Task: estimate the RPBE against the same mixture result for the Ba-Al compound BaAl4 (I4/mmm) (compare: mixture).
Answer: energy above the competing-phase mixture (RPBE) -101 meV atom⁻¹

Task: estimate the RPBE against the same mixture result for nickel cadmium boride (Ni7Cd2B7) (Cmcm) (compare: mixture).
Answer: energy above the competing-phase mixture (RPBE) 35 meV atom⁻¹

Task: estimate the RPBE against the same mixture result for thorium ruthenium silicide (ThRu3Si2) (P6/mmm) (compare: mixture).
Answer: energy above the competing-phase mixture (RPBE) 44 meV atom⁻¹